First-principles data

- V5IrPt4 in P4/mmm: r²SCAN formation energy -0.62 eV/atom
- MnRh3Zn3 in R-3m: r²SCAN formation energy -0.39 eV/atom
- C12H8MnN6O5 in P-1: r²SCAN+rVV10 formation energy -0.34 eV/atom
- Tl2Ni3S4 in Fmmm: r²SCAN formation energy -0.48 eV/atom
- FeThF6 in I4/mmm: r²SCAN+U formation energy -3.63 eV/atom
- yellow InCl: r²SCAN+rVV10 formation energy -1.01 eV/atom; vs experiment: formation enthalpy -44.6 kcal/mol (single crystal, 298 K)
- Y2Ir5AlB2 in P4/mbm: r²SCAN formation energy -0.88 eV/atom
- La2Ni2Ag in P4/mbm: r²SCAN formation energy -0.27 eV/atom